With transition-state theory on optB88-vdW//r²SCAN+rVV10 (no better than guessing on published processes), we obtain for the initial uptake of bis(acetylacetonato)dioxomolybdenum with no inhibitor on Si(100)-(2×1), with one H on each dimer atom versus amorphous Si3N4 with 4.3 NH2 and 4.3 NH per nm² (precursor at 10 Pa) (remark: r2SCAN+rVV10 missed its lab check on sticking probabilities; first steps on ideal surfaces, not a film's selectivity; one patch of a glass that a learned potential made; the limits are for a further step that takes 1 s or no time; the slab has a lower form; this approach missed its lab check on selectivity; uptake on Si3N4 may be too low) a log10 relative uptake rate (H-terminated Si vs. Si₃N₄, 350 °C, lower limit) of -4.3 and an upper limit of the log10 uptake rate ratio, H-terminated Si vs. Si₃N₄, at 350 °C of -2.0.